Computed values

β-Si3N4 (space group P63/m), Ge on Si's site next to Ti on Si's site, charge 0 by r2SCAN -> Bader charge of one N atom 3.0 Å from the defect center -2.10 e, Bader charge of one N atom 3.1 Å from the defect center -2.08 e, Bader charge of one Si atom 3.7 Å from the defect center 3.12 e, Bader charge of one N atom 3.9 Å from the defect center -2.33 e, average net Bader charge of 2 silicon atoms at a distance of 3.9 Å from the defect centre 3.12 e, Bader charge of one Si atom 4.2 Å from the defect center 3.11 e